First-principles data

* C7H7I2N [No. 60]: r2SCAN+rVV10 absolute value of eQV_zz/h at the iodine nucleus 1776 MHz, highest I NQR frequency 531 MHz
* Mg2RuZn3 [R-3m]: r2SCAN meta-GGA mean atomic volume 15.7 A^3/atom
* La2Ni2Ga [No. 127]: r2SCAN meta-GGA ω_p 3.69 eV, Fermi velocity v_F (rms) 3.96 ×10⁵ m/s, product of resistivity and mean free path 15.3 ×10⁻¹⁶ Ω m², lowest plasma frequency ω_p 3.38 eV, largest principal plasma frequency 4.24 eV, figure of merit ρλ along the optimal transport axis 12.1 ×10⁻¹⁶ Ω m²
* BaSr2S3 [No. 164]: r2SCAN+rVV10 absolute value of eQV_zz/h at the strontium nucleus 5.58 MHz, highest Sr NQR frequency 0.930 MHz
* CaCrF4 [No. 140]: r2SCAN+U shifted to the HSE06 gap static refractive index n(0) 1.50, optical dielectric constant 2.26, index of refraction at 589 nm 1.51, zero-frequency electronic birefringence Δn(0) 0.004, refractive-index anisotropy at 589 nm 0.005, Abbe number V_d 80
* KGa3Br8 [C2/m]: r2SCAN+rVV10 formation energy per atom -1.05 eV per atom
* BaCaNiF7 [No. 14]: r2SCAN+U V_zz at the Ba nucleus 7.93 ×10²¹ V/m², η of the EFG at Ba 0.38, absolute value of eQV_zz/h at the barium nucleus 45.2 MHz, highest Ba NQR frequency 23.2 MHz, V_zz at the Ca nucleus 2.97 ×10²¹ V/m², η of the EFG at Ca 0.24
* K6(SeO5)(SeO4) [No. 92]: r2SCAN meta-GGA effective mass of electrons 0.61 m_e
* Y5Ru4Ag [P4/mmm]: r2SCAN meta-GGA worst-axis ρ_0λ 14.4 ×10⁻¹⁶ Ω m²
* Rb3Tl2Br9 [No. 164]: r2SCAN+rVV10 V_zz at the Tl nucleus 12.6 ×10²¹ V/m², η of the EFG at Tl 0.00
* SnVO(PO4) [P-1]: r2SCAN+U V_zz at the Sn nucleus -28.5 ×10²¹ V/m², η of the EFG at Sn 0.43, V_zz at the V nucleus -6.66 ×10²¹ V/m², η of the EFG at V 0.14, absolute value of eQV_zz/h at the vanadium nucleus 8.37 MHz, highest V NQR frequency 1.79 MHz
* TaPt8Al2 [No. 12]: r2SCAN meta-GGA real part of the relative permittivity at 633 nm 6.2, ε″(633 nm) 27